Simulation summary

| Crystal | Space group | Case | Theory | Remark | Result | experiment |
|---|---|---|---|---|---|---|
| BiSb₃O₂S₄ | Cm | - | r²SCAN | doubtful: the cell and its end members may not have kept one structure | mixing enthalpy with respect to Cmc21 Bi₂OS₂ and Cmc21 Sb₂OS₂ 2.656 meV atom⁻¹ | - |
| ZnCd₄S₅ | I4̄ | - | HSE | - | calculated widest band gap in the vicinity of the Fermi level 2.296 eV; calculated energy gap between occupied and unoccupied states 2.296 eV | - |
| RhCuSrSb₂ (100) surface | P4/nmm | film 4.5 angstroms in thickness | GGA-PBEsol | - | surface energy per unit area 0.69 J/m2 | - |
| hcp hafnium (0001) surface | P6₃/mmc | film 15.0 angstroms in thickness | rSCAN | - | density of electronic states g(E) within roughly 0.2 eV on either side of the Fermi level 1.006 states/eV per atom | - |
| Ga₂Cu₂Y | I4/mmm | strontium on the yttrium site (Sr_Y), 1 in every 5 substituted | r²SCAN+SOC | doubtful: the average over energy may be far from the value at the Fermi level itself, and can even change the other way | density of electronic states g(E) within roughly 0.4 eV on either side of the Fermi level 0.461 states/eV per atom | - |
| Pt₄NiU | F4̄3m | - | r²SCAN-L | - | density of electronic states g(E) within roughly 0.4 eV on either side of the Fermi level 1.678 states/eV per atom | - |
| Co₈NbMg₃ | P3m1 | neutral magnesium vacancy defect (Vac_Mg) (next to 12 Co and 4 Mg), 36-atom host supercell, chemical potentials taken from the elemental phases | r²SCAN | - | formation energy E_f 2.20 eV | - |
| AcCsS₂ | R3̄m | phosphorus on the sulfur site (P_S), 1 in every 14 substituted | TASK | - | net spin magnetic moment per cell 0.992 μB; maximum spin magnetic moment on a single atom 0.353 μB | - |
| IrGe | Pnma | (100) surface, 11.1 Å film | r²SCAN | - | calculated band-gap energy 0.00 eV | bulk IrGe (B13, MnP type, Pnma): band gap 0 eV (a metal, no gap) |
| Al₃InB₄As₈ | Cm | neutral arsenic vacancy defect (Vac_As) (site 1 of 8), 48-atom host supercell, chemical potentials taken from the elemental phases | HSE | doubtful: it includes the strain energy of another functional's geometry | formation energy E_f 1.71 eV | - |
| Bi₂AuSr | - | (100) thin film, film thickness ~7 Å, plane indexed on the ordered lattice, Ca replacing the outermost Sr atoms | HSE | - | calculated band-gap energy 0.00 eV | - |
| CaMgPd2Ga2 | P-3m1 | Au substituting for Pd, 1 in 12 | HSE | - | density of electronic states g(E) within roughly 0.4 eV on either side of the Fermi level 0.349 states/eV per atom | - |
| Au₂Zr (100) surface | I4/mmm | film 3.5 angstroms in thickness | GGA-PBEsol | - | work function 4.69 eV | - |
| Mo₂NbTa₃ | P4/mmm | - | r²SCAN+SOC | doubtful: it includes the strain energy of another functional's geometry | formation energy per atom -0.14 eV atom⁻¹ | - |
| Sn₃Mo₂Te₁₀ | C2/m | - | GGA-PBEsol | - | formation energy per atom -0.09 eV atom⁻¹ | - |
| CdPbSe₂ (101̄0) surface | P6₃mc | film 11.0 angstroms in thickness | HSE06@PBE | - | ionization potential 5.72 eV | - |